First-principles data

We ran r2SCAN with HSE06 band edges on titanium diantimonide deposited on gallium nitride (000-1) (remark: this method failed its lab check) and found that its electron barrier height is 0.49 eV and its hole barrier height is 2.66 eV.
We ran r2SCAN with HSE06 band edges on niobium trialuminide deposited on 4H-SiC (000-1) (remark: this method failed its lab check) and found that its electron barrier height is 2.17 eV and its hole barrier height is 0.97 eV.
When Hf5Ga3 deposited on InAlAs2 (001) is calculated with r2SCAN with HSE06 band edges (remark: this method failed its lab check), the electron barrier height is 0.52 eV and the hole barrier height is 0.84 eV.
When calcium molybdate (001) with a ruthenium (0001) overlayer is calculated with r2SCAN+rVV10 with HSE06 band edges, the electron barrier height is 0.90 eV.